Simulation summary

Task: estimate the an optimally tuned hybrid with spin-orbit coupling result for TlBiMo2O8 in Pccm.
Answer: theoretical energy band gap 3.4 eV